Calculated properties

## hydroxylated monoclinic HfO2(-111), with 2.3 terminal OH and 2.3 bridging OH per nm², C atom (bonded to H and 2 C) of intact adsorbed acetylacetone (enol), coverage 0.76 per nm²
r2SCAN ΔSCF on r2SCAN+rVV10 geometries results
remark: not checked against measurements; at best metastable, as a reacted form is lower; a bond of the surface opens
C 1s binding energy shift relative to C bonded to H and 2 C in gas-phase acetylacetone: -1.33 eV
initial-state part of the C 1s shift (relative to C bonded to H and 2 C in gaseous Hacac): 0.11 eV
final-state (screening) part of the C 1s shift (relative to C bonded to H and 2 C in gaseous Hacac): -1.44 eV

## a-InGaZnO$_{4}$ obtained at a quenching rate of 3 K ps⁻¹, Zn atom (bonded to 4 O; 2.19 Å from the defect) at interstitial H (charge -1; as a hydroxyl; nearest metals Zn at 2.2 Å, In at 2.6 Å, Ga at 2.6 Å, In at 2.7 Å and In at 2.8 Å)
r2SCAN meta-GGA results
remark: not checked against measurements; a learned potential made the glass; metals trap two of the electrons, and in HSE06 such forms are almost never as stable as charge +1; includes a lasting rearrangement of the glass; without the cell's charged background, about 0.2 eV higher per unit of positive charge; with the core hole its sign may differ
initial-state ΔBE(Zn 1s) vs. the Zn mean in the defect-free film: -0.24 eV
initial-state Zn 1s core-level binding energy shift relative to the same atom in the defect-free structure: 0.39 eV

## gaseous ZnMe(PH3), name: methyl(phosphine)zinc
ωB97M-V//ωB97X-D3(BJ) results
remark: not checked against measurements
IE_ad: 5.27 eV

## the reaction Rh(CH2CHCH2)(CO)2* → Rh(CO)2* + CH2CHCH2* on Rh(211)
r2SCAN+rVV10//rev-vdW-DF2 results
remark: this method puts whole depositions too far uphill; the slab's lower magnetic state isn't used
Δ$_{r}$E for separately adsorbed species: -0.42 eV

## bare (101) surface of anatase TiO$_{2}$, ordered monolayer of the phosphonic acid C10H6F17O3P (R-PO(OH)2 → RPO3H* + H*, R = 1H,1H,2H,2H-perfluorodecyl, H* on a surface anion)
optB88-vdW on rev-vdW-DF2 geometries results
remark: this kind of calculation missed its lab check
molecular areal density of lowest energy per molecule (candidates 2.07, 2.58 and 3.45): 2.58 molecules/nm²

## antiparallel bilayer of CdI2-type PbCl2 on InSe with its upper layer shifted 1/6 of the cell's long diagonal from AbbA AcB stacking, sites lettered from the bottom, anions in capitals, strained to a common lattice, AbbA BaC is at 1/3
r2SCAN+rVV10 results
remark: not checked against measurements
relative energy ΔE referenced to AbbA BaC stacking: 52.02 meV per unit cell
spacing of the atomic planes bounding the van der Waals gap: 3.469 angstrom
potential step (top vacuum minus bottom vacuum): 33.0 mV

## reaction NbBr$_{5}$(gas) + 13/2 SiH$_{3}$Cl(gas) ⟶ NbSi$_{2}$(solid) + 5/4 SiBr$_{4}$(gas) + 13/4 SiH$_{2}$Cl$_{2}$(gas) + 13/2 H$_{2}$(gas)
r2SCAN+rVV10//rev-vdW-DF2 results
remark: this method missed its lab check, putting depositions too far uphill
ΔE$_{elec}$ of reaction: -2.33 eV
free energy of reaction, ΔG$_{r}$, at 200 °C and a partial pressure of 1 bar for each gas: -3.98 eV
free energy of reaction, ΔG$_{r}$, at 300 °C and a partial pressure of 1 bar for each gas: -4.29 eV
free energy of reaction, ΔG$_{r}$, at 400 °C and a partial pressure of 1 bar for each gas: -4.60 eV

## the gas-phase dissociative ionization e⁻ + W(PF3) → W + PF3⁺ + 2 e⁻
B2GP-PLYP-D3(BJ)//ωB97X-D3(BJ) results
remark: not checked against measurements; includes a large, rough spin-orbit shift; a ground state's spin is unsure
thermodynamic threshold (T = 0 K): 12.41 eV